Q: What does HSE06 hybrid DFT give for triclinic C$_9$H$_{12}$O$_5$ (P$\bar{1}$, triclinic)?
A: The calculated band gap is 6.20 eV.